Computed values

bond scission of adsorbed CH2CHCHCH2O that gives CH2CHCHCH2* and O* on ruthenium (10-11) by optB88-vdW//rev-vdW-DF2 (remark: the same calculation in rev-vdW-DF2 missed its lab check) => barrier height from the adsorbed reactant to the transition state 0.74 eV